We ran PBEsol on CoAu2AgSn4 (P2/m, monoclinic) (+1% uniaxial strain along [010], other dimensions held) and found that its average distance from each atom to its closest neighbor is 2.657 angstrom, its shortest center-to-vertex distance in the Ag coordination polyhedron is 2.706 angstrom and its longest Ag bond length in the first coordination shell is 2.835 angstrom.